DFT results

According to r2SCAN+rVV10, Ag3CuIn4Te8 (P-4, no. 81) has a rms displacement along one axis at 298 K (Ag) of 0.178 Å, a rms displacement along one axis at 298 K (Cu) of 0.151 Å, a rms displacement along one axis at 298 K (In) of 0.134 Å and a rms displacement along one axis at 298 K (Te) of 0.131 Å.